We ran RPBE//r²SCAN+rVV10 on the reaction Br(g) → Br(surface) on Br/Ag(111) with 3.5 Br atoms nm⁻² adsorbed on the originally clean surface (0.86 nm² surface cell) (remark: r2SCAN+rVV10 missed its lab check) and found that its avg. reaction energy, zero to current coverage is -2.28 eV. When an In atom (bonded to 6 O; 3.77 Å from the defect) at an O vacancy holding one H (charge +1; as H on metal; the missing O was bonded to 4 In; nearest metals In at 2.1 Å, In at 2.2 Å, In at 2.4 Å, In at 2.7 Å and Zn at 3.0 Å) in amorphous InGaZnO_x (In/Ga/Zn molar ratio 2/1/3) is calculated with LAK on r²SCAN geometries (remark: such values missed their lab check, which had only other elements; a learned potential made the glass; the sign means little, as η is near 1), the nuclear quadrupole interaction constant C_Q(¹¹⁵In) is 140 MHz. We ran rev-vdW-DF2 on an ordered monolayer of the amine C8H19N (R-NH2 → RNH2*, R = octyl) on bare RuAl(110) (3.99 molecules per nm², 1 per cell) (remark: r2SCAN+rVV10's magnetism here may be an artefact) and found that its number of gauche defects in the tails is 0 per cell, its average number of bonds between adsorbate and surface, N_b is 1 per molecule and its distance from the adsorbed molecule's N to the surface Ru it is bonded to is 2.24 angstrom. When the reactant complex of the gas-phase reaction Ti(N(CH3)2)4 + cyclo[NHSiH2NHSiH2] → Ti(NHSiH2NHSiH2N(CH3)2)(N(CH3)2)3 (singlet; second reactant: a molecular model of a silazane ring of two Si; surface modeled: silicon nitride) is calculated with PW6B95-D3(BJ)//ωB97X-D3(BJ) (remark: not checked against measurements; a structure keeps a stray imaginary mode), the ΔH(298 K) relative to separated reactants is -46.4 kJ mol⁻¹. When the complex formed by an oxygen interstitial and a magnesium-on-silicon substitution in 4H-CSi (space group P6_3mc) (most stable geometry for each charge state) is calculated with r2SCAN (remark: not checked against measurements), the defect relaxation volume in charge state -1 at E_F = E_VBM is 16.8 Å3, the relaxation volume for q = -1, E_F at the CBM is 16.4 Å3, the biaxial strain coefficient of the formation energy ((001) plane, tensile strain positive) in charge state -1, Fermi energy at the valence-band maximum is -309 meV/%, the strain sensitivity of the defect formation energy under [100] uniaxial tensile stress, signed minimum over orientations (q = -1, Fermi level at VBM) is -140 meV/% and the upper limit over orientations of the formation energy vs. tensile strain slope, uniaxial stress along [100], charge -1, Fermi energy at the valence band edge is -90 meV/%. When cation-deficient wurtzite Zn0.67Mg0.33O with 4.17% of cation sites vacant to compensate Ce on 4.17% of cation sites (0 GPa, one Zn28Mg16Ce2O48 quasirandom supercell, spatially uniform +P to −P switching through P6_3/mmc) is calculated with HSE06 on r²SCAN+rVV10 geometries, the calculated E_gap (at the transition state) is 3.12 eV. We ran r2SCAN on an N dangling bond (backed by two Ga and one Al) with added F near the interface of Si3N4 on the polar faces of Al0.25Ga0.75N (1.0 Å into the Al0.25Ga0.75N from interface 2, the N face, (000-1), of Al0.25Ga0.75N against Si3N4) (remark: one site in one model; the defect moves or rebonds away from this site; the site was built around H, so may be tight; a lower structure may be missing; the passivant doesn't stay bonded at the defect; its depth differs with its charge; not checked against measurements) and found that its F binding energy at fixed charge state q = -1 (free-atom reference, positive = bound) is 3.53 eV, its E_bind(F) (isolated-atom reference, exothermic positive, E_F at midgap of Al0.25Ga0.75N) is 3.72 eV and its binding energy relative to an isolated F atom with the Fermi level at the conduction band minimum of Al0.25Ga0.75N (positive = bound) is 5.17 eV. We ran HSE06 on Mn on Ti's site in rutile TiO2 (space group P42/mnm) (net spin 4 μB at charge -1 and 5 μB at charge -2) (remark: depends on the cell's size; the host also self-traps holes; such values missed their lab check) and found that its free-to-bound emission linewidth at 0 K (hole capture in charge state -2) is 0.55 eV. We ran RPBE//r²SCAN+rVV10 on the reaction O-H* + SiI4 → O-SiI3* + HI (first ligand exchange) on amorphous SiO2 surface with 4.1 OH groups per square nanometer (1.45 nm² supercell) (remark: not checked against measurements; one patch of a glass that a learned potential made) and found that its reactant adsorption energy (negative if bound) is 0.56 eV, its net energy change from isolated reactants to isolated products is 0.16 eV, its final-state energy with the by-product desorbed, referenced to the isolated reactants (best site found) is -0.04 eV, its reaction energy ΔE from non-interacting reactants to adsorbed products, desorption not included is 0.31 eV and its energy of desorption of the volatile reaction product is -0.15 eV. We ran HSE06 on the complex formed by a fluorine interstitial and germanium at a substitutional site in c-Si (N↑ − N↓ equivalent to 1 μB at q = 0 and 0 μB at q = -1, higher-lying local minimum at q = -1) (remark: one charge is never the lowest (negative U); it has rearranged away from the named sites; the pair isn't bound at some charges; one charge would lose its carrier to a band; such energies were too low in their lab check) and found that its Franck-Condon photoionization energy for electron release from charge -1 is 0.14 eV and its vertical optical emission energy, defect to valence band, charge -1 before capture is 1.00 eV. We ran PBEsol on HSE06 geometries on a chromium-on-indium substitution in bixbyite In2O3 (charge +2, spin 1/2, on the In site with 6 O at a mean 2.19 Å, about C2 symmetry, nucleus: O with 1 Cr at 1.82 Å and 3 In at 2.32 to 2.36 Å, 1.82 Å from the atom with the most spin, mean of 2 alike) and found that its ¹⁷O Fermi contact term is 0.00 MHz, its uniaxial hyperfine constant b of the oxygen-17 nucleus (A∥ = a + 2b) is -8.68 MHz and its ∫(ρ↑ − ρ↓) dV over the atom's Voronoi cell is 0.034 electrons. We ran RPBE//rev-vdW-DF2 on the reaction Ir(CH2CHCHCH2)(Cp)* → Ir(CH2CHCCH2)(Cp)* + H* on Ir(211) precovered with 7.7 CO per nm² (surface cell area 1.82 nm²) and found that its saddle-point energy with respect to the gaseous reactant is 1.40 eV. We ran r2SCAN on an O atom (bonded to 2 In and 2 Zn; 3.30 Å from the defect) at an O vacancy (charge 0; the missing O was bonded to 2 In and 2 Zn; nearest metals In at 1.6 Å, In at 1.9 Å, Zn at 2.3 Å, Zn at 2.7 Å and Zn at 2.9 Å) in amorphous InGaZnO_x (In/Ga/Zn molar ratio 5/1/6) (remark: not checked against measurements; a learned potential made the glass; with the core hole its sign may differ) and found that its initial-state O 1s core-level binding energy shift relative to the O average in the defect-free film is -0.17 eV and its initial-state O 1s core-level binding energy shift relative to the same atom in the defect-free structure is -0.19 eV. When an O vacancy near the interface of SiO2 on Si3N4 (model 2) (5.4 Å into the amorphous SiO2 from interface 1, at a site bonded to 2 Si, Fermi level at the VBM of amorphous Si3N4, against O2 molecules) is calculated with HISS (remark: one site in one model; the carrier is trapped on other atoms nearby; its rebonding leaves an atom further out short of a bond; not checked against measurements), the E^f (q = +1) is 5.24 eV. When Au on Ru's site in Ru2Al3 (space group I4/mmm) (rich limits set by the pure elements or spontaneous vacancies, ignoring other compounds) is calculated with RPBE on r²SCAN geometries (remark: not checked against measurements), the dissolution energy of Au from bulk Au (Ru-rich) is 0.69 eV and the dissolution energy of Au from bulk Au (Al-rich) is -0.99 eV. We ran HSE06-D3(BJ)//r²SCAN+rVV10 on the etch step (*Ge)2(*GeH)GeH + F2(g) → (*Ge)(*GeH)GeHF + *GeF (F2 breaking the Ge-Ge back bond) on hydrogen-passivated Ge(100)-2×1 surface with one hydrogen atom on each dimer atom (1.28 nm² surface cell) (remark: its k-points omit Γ, so the gap may be too wide) and found that its calculated E_g of the thin slab before reaction, surface states included is 1.75 eV, its slab HOMO energy vs. vacuum before the reaction step is -5.11 eV, its pre-reaction lowest unoccupied energy level of the slab with respect to vacuum is -3.36 eV, its calculated thin-slab band gap including surface states after the reaction step and removal of any gaseous product is 1.80 eV, its position of the slab's highest occupied electronic level after the step and loss of any gaseous product (vacuum level set to zero) is -5.50 eV and its lowest unoccupied energy level of the slab relative to vacuum after the reaction step and removal of any gaseous product is -3.69 eV.